Computed values

When tetragonal Y2NbVO8 (I-4) is calculated with WC (remark: doubtful), the directionally averaged hole effective mass (harmonic mean) is 1.908 m0.
When NbOIBr2 (C2) is calculated with rVV10, the cell volume per atom is 28.1 Å³ per atom.
We ran GGA-PBEsol on orthorhombic YAlO3 (Imma) (-3% uniaxial deformation along [100], cell otherwise fixed) (remark: without LO-TO splitting) and found that its top zone-centre optical mode is 799 cm-1.
We ran HSE on cubic Sr2ScNbO6 (Fm-3m) and found that its formation energy per atom is -3.23 eV/atom.
When SnHf2SiO8 (C2/m) is calculated with GGA-PBEsol (remark: without LO-TO splitting), the top zone-centre optical mode is 800 cm-1.
When CdGeAsSb (Cc) (-1% biaxial strain in the (100) plane) is calculated with HSE, the theoretical E_g (direct) is 0.398 eV.
When hexagonal Ni3In2Sn (P6/mmm) is calculated with r2SCAN+rVV10, the cell volume per atom is 16.8 Å³ per atom.
We ran GGA-PBEsol on tetragonal TiPd2Cu (I4/mmm) (remark: doubtful) and found that its c-axis Drude plasma frequency is 5.033 eV.